HfO2 in the tetragonal P42/nmc phase with 6.25% cerium substitution on the cation sublattice, epitaxially strained to the (111) plane of the polar phase at -1% biaxial strain, in its own lowest-energy orientation, single Hf30Ce2O64 SQS / r²SCAN+rVV10 (remark: the tetragonal cell is distorted, and is tetragonal only on average) / density (ρ): 9.943 g/cc / effective polar-mode frequency: 298 1/cm
reaction H2* → 2 H* on Al-terminated RuAl(100) precovered with 7.4 Al per nm², surface cell area 1.07 nm² / optB88-vdW//rev-vdW-DF2 (remark: the same calculation in rev-vdW-DF2 missed its lab check on clean surfaces' barriers; a stray imaginary mode, so a lower structure may lie near) / activation energy from the adsorbed reactant: 0.78 eV
amorphous InGaZnO4 (a-InGaZnO4), O atom (bonded to 2 In, 1 Ga and 1 Zn; 3.77 Å from the defect) at interstitial H (charge -1; as H on metal; nearest metals Zn at 1.6 Å, Zn at 1.7 Å, Ga at 2.5 Å, Ga at 2.8 Å and In at 3.5 Å) / LAK on r²SCAN geometries (remark: such values missed their lab check; a learned potential made the glass; usually not the lowest form at this charge; includes a lasting rearrangement of the glass) / nuclear quadrupole coupling constant C_Q of ¹⁷O: 3.22 MHz
hydroxylated (0001) surface of α-Al2O3 with a bridging OH density of 15.3 nm⁻², reaction O-H* + O-ZrCl3* → (O)2ZrCl2* + HCl (later ligand exchange; following O-H* + ZrCl4 → O-ZrCl3* + HCl; the grafted Zr is bonded to one O and two OH of the surface), 1.37 nm² surface cell / ωB97M-V//r²SCAN+rVV10 (remark: r2SCAN+rVV10 missed its lab check on barriers; other bonds change too) / activation energy barrier (Ea): 1.71 eV / reverse barrier relative to an intermediate state: 0.70 eV / ΔE‡_overall, largest rise from any state to a subsequent one, desorption step included: 2.04 eV
otherwise clean Si(001)-2×1, with one P atom just under the site, reaction BH2* → BH* + H* (decomposition of an adsorbed fragment; the group's H moves to a surface Si atom that is three or more bonds from its site, and its B atom bonds to a surface Si atom that is two bonds from its site) at the two atoms of one dimer (Si-BH2 and Si-H), 2.36 nm² cell / transition-state theory on HSE06-D3(BJ)//r²SCAN+rVV10 (remark: r2SCAN+rVV10 missed its lab check on barriers; its electronic state is in doubt; the surface rearranged as it relaxed) / common logarithm of the reaction rate constant over the barrier (s⁻¹) at T = 400 °C: 3.1 / common logarithm of the reaction rate constant over the barrier (s⁻¹) at T = 600 °C: 5.4 / common logarithm of the reaction rate constant over the barrier (s⁻¹) at T = 800 °C: 6.8 / common logarithm of the reaction rate constant over the barrier (s⁻¹) at T = 1000 °C: 7.8
ordered Hf0.5Zr0.5O2 in P-1, #2, Zr-site W, chemically ordered alloy / DD-RSH-CAM (remark: the carriers may be the host's own; a charge may not be stable) / lowest stable net charge: -2 e
reaction Al(OH)2(H2O)-NHAl(OH)2(H2O) + CH3COOH (aq, Al-N cleavage, AlN cluster model), 3 added explicit waters, c(etchant) = 1 mol/L, via initial addition of the new group to the metal / PBE0-D3(BJ)/SMD//B3LYP-D4 (remark: this method missed its lab check; the change with temperature is unreliable; the metal has fewer neighbors than in many solids, so may react far more easily than its film; the metal may hold too few waters; ωB97M-V's barriers on metals are below measured ones; forms with a further bridge, which can be much lower, were left out) / per-bond log10 TST rate (rate in s⁻¹) for 1 M etchant at T = 80 °C: 5.6
gas-phase reaction ZnH(iBu) → Zn + isobutane / PBE0-D3(BJ) (remark: not checked against measurements) / reaction enthalpy at 298 K: -40.0 kJ mol⁻¹ / molar reaction entropy Δ_rS_m at 298 K and 1 bar: 103 J/(mol K)
the gas-phase reaction Ga(allyl)Me2 → GaMe2 + allyl / a collision-limit estimate on r²SCAN-D4//PBE0-D3(BJ) (remark: not checked against measurements) / log10(k∞,max/s⁻¹) at 200 °C: -6.4 / log10(k∞,max/s⁻¹) at 300 °C: -2.1 / log10(k∞,max/s⁻¹) at 400 °C: 1.0
Heusler LuCu2In, cell and coordinates from the r²SCAN meta-GGA / r²SCAN + Boltzmann transport with a constant mean free path (remark: this method missed its lab check; the mean Hall coefficient's sign depends on the scattering that is assumed; the bands' parts of the mean Hall coefficient nearly cancel, so unequal scattering could change even its sign) / normal Hall coefficient at 295 K (low field, negative for n-type conduction): 0.905 ×10⁻¹⁰ m³/C
perovskite SrTiO3 with 1 Ti replaced by Hf in a supercell of 4 formula units, (111) film biaxially strained by 0%, P1 structure, pseudo-cubic cell with a ≤ b ≤ c / DFT-LDA (remark: not checked against measurements; for one orientation of the dopants; the cell is polar, so this may be a frozen ferroelectric's response; omits the quantum motion that keeps real SrTiO3 non-polar; includes local shifts around the defects) / ionic polarisation using formal charges: 9.3 μC/cm²
clean NiSi(010) (Pnma setting, b the shortest axis), reaction MoCl5 → MoCl4* + Cl* at a full inhibitor layer of (dimethylamino)trimethylsilane (bound by SiMe3(NMe2) → SiC5H14N* + ½ H2; 0.9 per nm²), 1.13 nm² supercell / r²SCAN+rVV10 (remark: not checked against measurements; other bonds change too; the slab has a lower form) / reaction energy to the adsorbed products, relative to the separated reactants: -3.98 eV
amorphous HfO2 surface with an OH density of 6.7 nm⁻², reaction O-[C3H9Si]* + HfI4 → O-HfI3* + [C3H9Si]I at a full inhibitor layer of (dimethylamino)trimethylsilane (bound by SiMe3(NMe2) + H* → SiC3H9* + C2H7N; 2.5 per nm²), 1.19 nm² supercell / optB88-vdW//r²SCAN+rVV10 (remark: not checked against measurements; from a constrained structure, not a true saddle; one patch of a glass that a learned potential made) / energy of the transition state with respect to the separated reactants: -0.08 eV / activation energy from the adsorbed state: 0.84 eV
single Cu adatom on the W(110) surface whose outermost layer is one-quarter Ir / r²SCAN+rVV10 (remark: not checked against measurements; the added element's arrangement is assumed) / hopping barrier along the easiest diffusion direction: 0.421 eV
a parallel bilayer of MoSe2 in AbA BcB stacking, under a vertical pressure of 1 GPa, sites lettered from the bottom, anions in capitals / HSE06 on r²SCAN+rVV10 geometries (remark: not checked against measurements) / valence band splitting at the K point (top two bands): 68 meV / avg. ESP at upper-layer atoms minus avg. ESP at lower-layer atoms: -58.7 mV
HfSi2 in Cmcm, interstitial Si / DFT (PBEsol) (remark: not checked against measurements) / effective defect formation energy in the stoichiometric compound at 300 °C: 3.49 eV
complexation equilibrium [Pd(H2O)4]²⁺ + C3H2O4²⁻ ⇌ [Pd(C3H2O4)(H2O)2] + 2 H2O in water, ligand, in any protonation state: malonate / DLPNO-CCSD(T)/CBS//B3LYP-D4 plus ωB97M-V/SMD solvation with no outer waters (remark: the same calculation in ωB97M-V/SMD missed its lab check; the method's mean absolute error on like measurements is 9.5 log units) / log10 K_assoc at T = 25 °C: 28.5
free-standing (101) slab of tetragonal (P42/nmc) ZrO2 with 5 cation layers, indexed with a = 3.6 Å, b = 3.6 Å, c = 5.2 Å, coverage of 4 H2O per 45 Å² on each surface / r²SCAN+rVV10 (remark: not checked against measurements; sensitive to the arrangement of H; the k-mesh can miss a band edge) / energy from the valence band maximum to the vacuum level (average of both surfaces): 5.92 eV / EA (average of both surfaces): 1.16 eV / theoretical energy band gap (counting any surface states): 4.8 eV
aqueous [Fe(OH)4]²⁻, tetrahedral, quintet / B3LYP-D4/C-PCM with no outer waters / Fe–OOH distance: 2.023 Å
decomposition of surface-bound HCOOH to surface-bound HCOO and H on Rh(111) with 9.9 coadsorbed CO per nm², surface cell area 1.01 nm² / rev-vdW-DF2 (remark: not checked against measurements) / reaction energy with each species adsorbed separately: 0.35 eV
interstitial H in a non-crystalline In-Ga-Zn mixed oxide (In:Ga:Zn = 5:1:3 by moles of metal), structure 5, 168 atoms per cell / HSE06 (relaxed in HSE06) + transition-state theory with r²SCAN prefactors (remark: a learned potential made the glass; the activation energy is too high, to judge by measurements) / base-10 logarithm of the defect diffusivity in cm²/s at 100 °C in the +1 charge state: -22.0 / base-10 logarithm of the defect diffusivity in cm²/s at 200 °C in the +1 charge state: -17.4 / base-10 logarithm of the defect diffusivity in cm²/s at 300 °C in the +1 charge state: -14.3 / base-10 logarithm of the defect diffusivity in cm²/s at 400 °C in the +1 charge state: -12.2
gaseous As(iPr)Cl2, name: dichloro(isopropyl)arsine / B2GP-PLYP-D3(BJ)//ωB97X-D3(BJ) / ionization energy without geometry relaxation: 9.45 eV
CoAl in Pm-3m, free-standing 1.2 nm thick (110) film, 6 atomic layers, with 8.9 Cl atoms/nm² adsorbed in an ordered layer on the top face, 300 K, current along [1-10] / DFT (PBEsol) (remark: not checked against measurements; the adsorbed atoms are so close that they probably repel and overlap) / ballistic conductance per unit width at E − EF = -0.2 eV: 6.43 G₀/nm / ballistic conductance per unit width at E − EF = -0.1 eV: 5.38 G₀/nm / ballistic conductance per unit width at E − EF = +0.1 eV: 4.97 G₀/nm / ballistic conductance per unit width at E − EF = +0.2 eV: 5.27 G₀/nm
the gas-phase dissociation SeMe(SiH3) → Se(SiH3) + CH3 / CCSD(T)//ωB97X-D3(BJ) (remark: not checked against measurements) / D_0: 2.63 eV
WC in P-6m2, randomly placed O atoms on C sites, 2.9 per 100 lattice sites, or 6% of the C sites, atoms at rest, averaged over directions / LDA + Kubo-Greenwood on PBEsol geometries (remark: not checked against measurements; over 15% unsure, as the sampled cells differ; the extrapolation to zero broadening is over 20% unsure; the cells have too few levels near the Fermi level for a sure extrapolation) / residual electrical resistivity: 8.9 μΩ cm / residual resistivity per unit defect concentration: 3.0 μΩ cm per % of sites
β-Si3N4(0001) termination carrying 6.0 NH2 + 6.0 NH per nm², C atom (in C2H9N2Si; bonded to 3 H and N; one of 2 alike) of the adsorbed product of the step N-SiH(NMe2)2* + NH3 → N-SiH(NH2)(NMe2)* + HNMe2 (earlier: SiH(NMe2)3 binds at N-H and loses NMe2 as HNMe2), θ = 0.67 nm⁻² / r²SCAN ΔSCF on r²SCAN+rVV10 geometries (remark: its lab check passed, but had no case like this; the product may have lower forms) / EB(C 1s) (adsorbate-free surface E_vac = 0, calibrated to one experimental line): 289.98 eV
gaseous N,N-dimethylpropylamine (NMe2Pr), C atom (bonded to 3 H and N; one of 2 alike), isolated molecule / r²SCAN on r²SCAN+rVV10 geometries / Bader charge on C in the ground state: 0.36 e / Bader charge of C with the core hole (hole charge included): -0.74 e
Si0.5Ge0.5(100)-(2×1), with one H on each dimer atom versus amorphous SiO2 with 4.1 OH per nm², initial uptake of GeH4 with no inhibitor, P_prec = 10 Pa / transition-state theory on HSE06-D3(BJ)//r²SCAN+rVV10 (no better than guessing on published processes) (remark: r2SCAN+rVV10 missed its lab check on sticking probabilities; first steps on ideal surfaces, not a film's selectivity; one patch of a glass that a learned potential made; the reference surface relaxed to a lower form; the slab has a lower form; this approach missed its lab check on selectivity) / log10 of the uptake rate on H-terminated SiGe over that on SiO2 (400 °C): -1.2 / log10 of the uptake rate on H-terminated SiGe over that on SiO2 (500 °C): -0.9 / log10 of the uptake rate on H-terminated SiGe over that on SiO2 (600 °C): -0.6
gas-phase protolysis Ni(tmeda)Cl2 + N2H4 → Ni(NH2NH)(tmeda)Cl + HCl, tmeda: tetramethylethylenediamine / collision-limit rate theory on ωB97M-V//ωB97X-D3(BJ) (remark: this method missed its lab check on rates; no saddle was found, and the real rate may be far lower; a ground state's spin is unsure) / log10 k∞ at 100 °C (upper limit, k∞ in cm³ molecule⁻¹ s⁻¹): -29.3 / log10 k∞ at 200 °C (upper limit, k∞ in cm³ molecule⁻¹ s⁻¹): -25.3 / log10 k∞ at 300 °C (upper limit, k∞ in cm³ molecule⁻¹ s⁻¹): -22.6 / log10 k∞ at 400 °C (upper limit, k∞ in cm³ molecule⁻¹ s⁻¹): -20.7
Au impurity at the Σ9 (114)[1-10] symmetric tilt grain boundary in body-centered cubic Mo, 1 solute atom per 0.84 nm² / r2SCAN meta-GGA (remark: not checked against measurements) / free surface segregation energy E_seg (bulk Mo substitutional reference, as-cleaved solute site, exothermic negative): -2.26 eV
OH⁻-mediated Si–Ge bond scission in the SiGe model cluster Si(GeH3)(OH)2-GeH3 in water, microsolvated by 3 extra waters, 1 mol/L etchant, associative route / ωB97M-V/SMD//B3LYP-D4 (remark: this method missed its lab check; in ωB97M-V/SMD it lies below a neighboring minimum, so is no barrier from that side) / ΔG‡(TS2) with respect to the separated reactants for Si–Ge bond scission at 25 °C: -7.5 kJ mol⁻¹
oxygen vacancy in amorphous In–Ga–Zn–O (In:Ga:Zn = 1:3:2), N = 168 atoms, sample 3, EF − E_CBM = 0, with respect to ½O2 / HISS (remark: a learned potential made the glass; not checked against measurements) / ΔEf(min) + ΔEm(long-range) for charge state +2: 5.23 eV